{"formula": "monoclinic As2Se3", "sg": "C2/m", "case": "Ar_i", "xc": "DD-RSH-CAM", "remark": "this charge state isn't settled", "shortest Ar–Se bond length, q = 0 [Å]": 2.93}